First-principles data

Q: What does DFT (r2SCAN) give for AcAuSbH (P3m1)?
A: The field gradient Vzz (H) is 0.36 ×10²¹ V/m², the field gradient's asymmetry (H) is 0.00, the quadrupole coupling size (H) is 0.025 MHz and the highest NQR line (H) is 0.019 MHz.

Q: What does DFT (r2SCAN) give for Zr6BCl14 (Cmce)?
A: The field gradient Vzz (B) is -0.186 ×10²¹ V/m², the field gradient's asymmetry (B) is 0.06, the quadrupole coupling size (B) is 0.183 MHz and the highest NQR line (B) is 0.091 MHz.

Q: What does DFT (r2SCAN) give for Sc8GeAs5 (I-4)?
A: The field gradient Vzz (Ge) is 4.60 ×10²¹ V/m², the field gradient's asymmetry (Ge) is 0.00, the quadrupole coupling size (Ge) is 21.8 MHz and the highest NQR line (Ge) is 3.64 MHz.

Task: estimate the DFT (r2SCAN) result for Ca2Pd4GeP3 (P-4m2).
Answer: field gradient Vzz (Ca) 0.85 ×10²¹ V/m², field gradient's asymmetry (Ca) 0.76, quadrupole coupling size (Ca) 0.837 MHz, highest NQR line (Ca) 0.168 MHz, field gradient Vzz (Ge) -12.5 ×10²¹ V/m² and field gradient's asymmetry (Ge) 0.00

Q: What does DFT (r2SCAN) give for YMg2AgAu4 (R-3m)?
A: The field gradient Vzz (Y) is -2.11 ×10²¹ V/m², the field gradient's asymmetry (Y) is 0.00, the field gradient Vzz (Mg) is 1.62 ×10²¹ V/m², the field gradient's asymmetry (Mg) is 0.00, the quadrupole coupling size (Mg) is 7.81 MHz and the highest NQR line (Mg) is 2.34 MHz.

Q: What does DFT (r2SCAN) give for Ba2Mg6CuZn (Fm-3m)?
A: The field gradient Vzz (Zn) is 0.00 ×10²¹ V/m².

Q: What does DFT (r2SCAN) give for Rb3TeF8 (I-42m)?
A: The field gradient Vzz (Te) is -3.65 ×10²¹ V/m² and the field gradient's asymmetry (Te) is 0.00.

Q: What does DFT (r2SCAN) give for Y3WC3 (Cmcm)?
A: The field gradient Vzz (W) is 53.8 ×10²¹ V/m² and the field gradient's asymmetry (W) is 0.76.